Simulation summary

formula; symmetry; method; result
TlMgInCl6; P-31c; r²SCAN+rVV10; "electron mass (in the ab plane) 0.97 m_e; electron mass (along c) 0.98 m_e"
LiCl3; P21/m; r²SCAN+rVV10; volume 22.2 Å³ per atom